Simulation summary

| compound | symmetry | functional | volume [Å³/atom] |
|---|---|---|---|
| ScZrNi | #69 | r2SCAN | 18.4 |
| MgHf₂CoNi₂Sb₃ | #156 | r2SCAN | 18.4 |
| ordered TlSe₀.₅S₀.₅ | #127 | r2SCAN+rVV10 | 27.1 |
| NaBiMo2O6 | Fm-3m | r2SCAN | 12.3 |